Calculated properties

Formula  Space group  Method  Formation energy from the elements [eV per atom]
trigonal Au3GdO6  P-3m1  HSE06 hybrid DFT  -0.93
rhombohedral TaMgC2  R-3m  r2SCAN meta-GGA  0.00
orthorhombic GeBrF  Pna2_1  r2SCAN meta-GGA  -1.36
cubic Al2Ni  Fm-3m  r2SCAN meta-GGA  -0.45